GaSbSe3 in #62 by PET-OMat-S+D3(BJ) (machine-learned potential) -> energy of formation -0.37 eV/atom
MnO6Sr2Te in #87 by MACE-MPA-0 (machine-learned potential) -> lowest optical phonon at the zone centre (negative if imaginary) -62.21 cm⁻¹
defect pyrochlore CrF6NiRb in #74 by PBE+U -> energy of formation -2.87 eV/atom
Hf4TiC2N3 in R3m by PET-MAD-S 1.6 (machine-learned potential) -> volume 11.6 Å³/atom
Al2As7B3Ga2 in #119 by PBEsol -> hole mass (harmonic mean over directions) 0.188 m_e
Al2B6Cr in #166 by r2SCAN (remark: doubtful) -> density of states within about 0.2 eV of the Fermi level 0.059 states/eV per atom
InGaTe2, sheet by PBEsol -> theoretical band gap 1.34 eV
TiMoN2 in Pmm2 by WC (remark: doubtful) -> density of states within about 0.2 eV of the Fermi level 0.083 states/eV per atom